{"formula": "Sr4SnO6", "sg": "R-3c, rhombohedral", "xc": "r2SCAN", "optical absorption threshold at 10 per micron [eV]": 4.887, "R(589 nm) [%]": 10.51, "refractive index at a wavelength of 589 nm": 1.959, "optical extinction coefficient at a wavelength of 589 nm": 0.000, "refractive index at a wavelength of 193 nm": 2.090, "optical extinction coefficient at a wavelength of 193 nm": 0.689}
{"formula": "YPt2Cu", "sg": "I4/mmm", "case": "(100) surface, 10.2 Å film", "xc": "r2SCAN", "surface energy σ [J m-2]": 1.63}
{"formula": "Zr10FeSb5", "sg": "C2, monoclinic", "case": "neutral Sb monovacancy (V(Sb)) (next to 2 Fe and 8 Zr), 32-atom supercell", "xc": "HSE06", "N(E) within ~0.4 eV of EF [states/eV per atom]": 0.645, "near-EF spin polarization [%]": 0.56, "maximum local spin moment [μB]": 3.205}
{"formula": "Zr8Bi", "sg": "I4/mmm, tetragonal", "case": "neutral Bi interstitial (Bi(i)), zirconium-rich, 27 atoms/cell", "xc": "r2SCAN+SOC", "remark": "doubtful: it includes the strain energy of another functional's geometry", "E_form [eV]": 4.44}
{"formula": "La3PSe2", "sg": "C2/m, monoclinic", "case": "(010) face, slab thickness = 6.4 Å", "xc": "r2SCAN", "surface energy σ [J m-2]": 1.24}
{"formula": "MnCo", "sg": "P-3m1, trigonal", "case": "(10-10) face, slab thickness = 4.2 Å", "xc": "r2SCAN", "magnetic moment [Bohr magnetons per atom]": 2.84}
{"formula": "δ-Pd2Al3", "sg": "P-3m1, trigonal", "case": "Cu-for-Al substitution (Cu(Al)) (11-fold site), dopant: Cu, 11.1%", "xc": "HSE06", "N(E) within ~0.4 eV of EF [states/eV per atom]": 0.260}
{"formula": "HgZnSeTe", "sg": "P-4m2, tetragonal", "case": "Cd-for-Zn substitution (Cd(Zn)) (next to 4 Te), sublattice concentration 1/8", "xc": "HSE06", "calculated largest energy gap near the Fermi level [eV]": 0.690, "calculated energy separation between the highest filled and lowest empty states [eV]": 0.690}
{"formula": "V4Mo3", "sg": "R-3m, rhombohedral", "case": "(0001) face, slab thickness = 6.2 Å", "xc": "r2SCAN+SOC", "work function Φ [eV]": 3.84}
{"formula": "Co3Pt4Cu", "sg": "P4/mmm, tetragonal", "case": "(110) face, slab thickness = 7.6 Å", "xc": "HSE06", "remark": "doubtful: it includes the strain energy of another functional's geometry", "surface energy σ [J m-2]": 1.77}
{"formula": "Pt2ZnSi2", "sg": "C2/m, monoclinic", "case": "(110) face, slab thickness = 4.1 Å", "xc": "PBEsol", "surface energy σ [J m-2]": 1.51}
{"formula": "Sn2Ge5C", "sg": "P1, triclinic", "xc": "MACE-MPA-0 (machine-learned potential)", "cell volume per atom [Å³/atom]": 22.6}
{"formula": "LaRu2GeSi", "sg": "I4mm, tetragonal", "case": "(100) face, slab thickness = 8.5 Å", "xc": "optPBE-vdW", "N(E) within ~0.2 eV of EF [states/eV per atom]": 0.802}
{"formula": "CaZnAsCl", "case": "Te-for-Cl substitution (Te(Cl)) in a sheet, sublattice concentration 1/8", "xc": "LDA", "remark": "doubtful", "work function Φ [eV]": 5.21}
{"formula": "PdNi2Sn", "sg": "P4/mmm, tetragonal", "case": "In-for-Sn substitution (In(Sn)), dopant: In, 25%", "xc": "vdW-DF3-opt1", "N(E) within ~0.4 eV of EF [states/eV per atom]": 0.950}
{"formula": "Mg3RhPd2Ga3", "sg": "P-62m", "xc": "r2SCAN", "N(E) within ~0.4 eV of EF [states/eV per atom]": 0.361}
{"formula": "Ba3SrNi2Bi2O12", "sg": "P-4m2", "xc": "PBEsol+DMFT", "largest persistent d-electron local moment in the paramagnet [μB]": 0.221, "largest instantaneous d-shell magnetic moment [μB]": 1.263, "mass enhancement factor": 1.416}
{"formula": "Rb2B2Se7", "sg": "P-1, triclinic", "case": "C-for-B substitution (C(B)), sublattice concentration 1/8", "xc": "HSE06", "calculated largest energy gap near the Fermi level [eV]": 1.172, "calculated energy separation between the highest filled and lowest empty states [eV]": 1.172, "maximum local spin moment [μB]": 0.230}
{"formula": "Ca2Pd3AuGa4", "sg": "C222", "xc": "r2SCAN", "remark": "doubtful: it relaxed to a cell whose proportions differ from the given one's by over 8%", "N(E) within ~0.4 eV of EF [states/eV per atom]": 0.438}
{"formula": "RuRh7Pt4", "sg": "P-3m1, trigonal", "case": "Al-for-Pt substitution (Al(Pt)) (site 1 of 2), dopant: Al, 25%", "xc": "PBEsol", "N(E) within ~0.4 eV of EF [states/eV per atom]": 1.216}
{"formula": "Cu2Sn3", "case": "(0001) slab, thickness ~13 Å, Al replacing the outermost Sn atoms", "xc": "MVS", "work function Φ [eV]": 4.30}
{"formula": "Y2ScInN", "sg": "P4/mmm, tetragonal", "xc": "vdW-DF3-opt2", "N(E) within ~0.4 eV of EF [states/eV per atom]": 0.493}
{"formula": "ordered Rb0.8K0.2F", "sg": "I4/m, tetragonal", "case": "(001) face, slab thickness = 11.1 Å", "xc": "HISS", "calculated minimum direct band gap [eV]": 7.587}
{"formula": "TaNbW2", "sg": "Fm-3m", "case": "(110) surface, 11.3 Å film", "xc": "WC", "remark": "doubtful: it includes the strain energy of another functional's geometry", "surface energy σ [J m-2]": 3.03}
{"formula": "AsSe2", "case": "sheet", "xc": "r2SCAN+D3(BJ)-ATM", "calculated largest energy gap near the Fermi level [eV]": 1.104, "calculated energy separation between the highest filled and lowest empty states [eV]": 1.104}
{"formula": "Ag3AuAl4O8", "sg": "Imm2, orthorhombic", "xc": "PBEsol", "electron effective mass [m_e]": 0.58}
{"formula": "HgTeCl", "sg": "P-1, triclinic", "case": "2D form, 3-layer", "xc": "rVV10", "IP [eV]": 5.55}
{"formula": "Sr2SnSb2", "sg": "P4/mbm, tetragonal", "xc": "HSE06", "remark": "doubtful", "N(E) within ~0.2 eV of EF [states/eV per atom]": 0.499}
{"formula": "Cu5In", "sg": "Cmmm", "case": "(100) surface, 5.7 Å film", "xc": "EV93", "calculated band gap Eg [eV]": 0.00}
{"formula": "Ba2PdPtS12", "sg": "P-1, triclinic", "xc": "r2SCAN", "formation energy per atom [eV/atom]": -0.69}
{"formula": "Hf2RhAu3", "sg": "P4mm, tetragonal", "xc": "PET-OMat-S (machine-learned potential)", "remark": "without LO-TO splitting", "highest-frequency Γ mode without LO–TO splitting [cm⁻¹]": 166}
{"formula": "AuN2Se", "sg": "P-1", "xc": "r2SCAN+D3(BJ)", "arithmetic mean of the Voigt and Reuss shear moduli [GPa]": 4.70, "E_VRH [GPa]": 12.39, "Poisson's ratio (Hill)": 0.319}